Simulation summary

Calculations on C<sub>2</sub>OTi<sub>6</sub>(0 0 1) surface in P4<sub>2</sub>/mnm, #136 (4.6 Å thick film) with rMS-RPBEl yield a vacuum work function of 3.31 eV. With BLYP, we obtain for Ir<sub>2</sub>La<sub>5</sub>Zn<sub>5</sub>(1 0 0) surface in C2/m, #12 (5.7 Å thick film) a vacuum work function of 1.44 eV. Calculations on a slab model of the (11-20) surface of NSnTi<sub>2</sub> (~8 Å thick, indexed on the ordered crystal's axes, outermost Sn replaced by Si) with r2SCAN meta-GGA (remark: doubtful) yield a vacuum work function of 3.59 eV. With HSE12s, we obtain for Co<sub>4</sub>IrRh<sub>2</sub>(1 0 0) surface in C2/m, #12 (12.7 Å thick film) (remark: doubtful) a vacuum work function of 4.18 eV. With HSEsol+SOC, we obtain for AuInSn(1 1 0) surface in F-43m, #216 (11.7 Å thick film) a vacuum work function of 4.44 eV. With HSE06 hybrid DFT, we obtain for CuLaNiY(1 1 0) surface in F-43m, #216 (4.9 Å thick film) a vacuum work function of 2.65 eV. Calculations on a (0001) film of Al (about 14 Å thick, with Ag for the outermost Al) with PBEsol+SOC yield a vacuum work function of 4.66 eV. With GGA-PBEsol, we obtain for Pt<sub>3</sub>Rh<sub>2</sub>(1 1 0) surface in I4/mmm, #139 (5.8 Å thick film) a vacuum work function of 5.52 eV. With r2SCAN meta-GGA, we obtain for the (100) surface of Sr2In3Bi2 in C2/m (16.8 Å film) a vacuum work function of 3.50 eV. With GGA-PBEsol, we obtain for the (101) surface of Fe3GaAl2 in P4/mmm (10.8 Å film) a vacuum work function of 4.16 eV. Calculations on C<sub>2</sub>HfTaV(11-20) surface in R3m, #160 (7.8 Å thick film) with HSE06 hybrid DFT yield a vacuum work function of 3.19 eV. Calculations on a nanosheet of Mo<sub>3</sub>Se<sub>7</sub>TeV in Cm, #8 (thickness of 2 layers) with r²SCAN+D3(BJ)-ATM (remark: doubtful) yield a vacuum work function of 5.63 eV. With r²SCAN+D3(BJ), we obtain for AlCuPdZn(1 1 0) surface in P4mm, #99 (8.6 Å thick film) a vacuum work function of 4.80 eV. With AM05, we obtain for the (110) surface of TiAuAl in I4mm (8.3 Å film) a vacuum work function of 4.09 eV. With GGA-PBEsol, we obtain for the (11-20) surface of Ni2CuAl4 in R-3m (4.1 Å film) a vacuum work function of 4.67 eV. Calculations on Ir<sub>3</sub>V(0001) surface in P6<sub>3</sub>/mmc, #194 (8.6 Å thick film) with vdW-DF-cx yield a vacuum work function of 5.57 eV. With HSE12s, we obtain for Mg<sub>3</sub>Pd<sub>4</sub>Ta(1 1 0) surface in P4/mmm, #123 (10.3 Å thick film) a vacuum work function of 4.03 eV. Calculations on the (100) surface of CePd2Si2 in I4/mmm, no. 139 (8.3 Å thick film) with GGA-PBEsol yield a vacuum work function of 3.97 eV. With r2SCAN meta-GGA, we obtain for a (100) film of Pt3Ni (about 8 Å thick, with V for the outermost Ni) (remark: doubtful) a vacuum work function of 5.28 eV. With HSE06 hybrid DFT, we obtain for Ag<sub>6</sub>Ga<sub>5</sub>Zn(0 1 0) surface in C2/m, #12 (8.7 Å thick film) a vacuum work function of 4.22 eV. Calculations on CaCo<sub>4</sub>Sn<sub>6</sub>(0 0 1) surface in I-42m, #121 (9.3 Å thick film) with r²SCAN+rVV10 yield a vacuum work function of 4.73 eV. With rev-vdW-DF2, we obtain for CuGe<sub>2</sub>P<sub>3</sub>(0 1 0) surface in Imm2, #44 (11.3 Å thick film) a vacuum work function of 4.98 eV. Calculations on Cu<sub>2</sub>O<sub>5</sub>Y<sub>2</sub>(1 0 0) surface in C2/m, #12 (5.7 Å thick film) with r²SCAN+D3(BJ) yield a vacuum work function of 4.96 eV. With r2SCAN meta-GGA, we obtain for a slab model of the (110) surface of CoFe<sub>5</sub>Ni<sub>4</sub> (approximately 8 Å in thickness, {310}-oriented in the parent tetragonal frame, palladium in place of the outermost iron) a vacuum work function of 4.29 eV.